Calculated properties

Task: estimate the r2SCAN+rVV10 result for the band of the rock of CH3 bonded to Si (mixed with the antisymmetric Si-C stretch of CH3 bonded to Si; motion of the slab's own bonds; the 2nd highest in wavenumber of 3 such; 6 modes per cell) at the reacting site after the step O-H* + SiMe3(NMe2) → O-SiMe3* + HNMe2 on trimethylsilylated α-cristobalite SiO2(101) (2.4 OSiMe3/nm², 2.4 OH/nm²) (supercell cross-section 1.6 nm²) (remark: not checked against measurements; one of several forms of this termination; the product may have lower forms; less sure, as it couples to atoms that were held).
Answer: infrared intensity (per cell, field normal to the surface) 36 km/mol